Within RPBE//rev-vdW-DF2, O-precovered Mo(110) (6.2 O per nm²) with adsorbed MoO₂I (simulation cell of 1.12 nm² in the surface plane) (remark: the same calculation in rev-vdW-DF2 missed its lab check on clean surfaces; the layer rearranges into a higher form than its reference, and a lower one may exist; a bond is so stretched that an adsorbate may be little more than its pieces; an adsorbed state may be short-lived) is found to have an adsorption energy penalty vs. the clean surface (positive = weaker binding) of 1.59 eV.